First-principles data

bilayer α-In₂Se₃ with oppositely polarized layers (tetrahedral sides inward) in AcBbA BcCaB registry, compressive normal stress of 1 GPa across the layers, letters run bottom to top, capital letters denote anions; rev-vdW-DF2 with spin-orbit coupling (remark: not checked against measurements; a layer's own planes slip at some shifts, so it may keep its form only by symmetry); ΔV (electrostatic potential averaged over atomic sites, top layer − bottom layer): -14.5 mV
anti-aligned ZrSe₂ bilayer in the AbC AcB registry, in-plane lattice strained +4% along both axes, site letters run upward, cations lowercase and anions uppercase; HSE06 on r²SCAN+rVV10 geometries (remark: not checked against measurements); ΔV (electrostatic potential averaged over atomic sites, top layer − bottom layer): 16.1 mV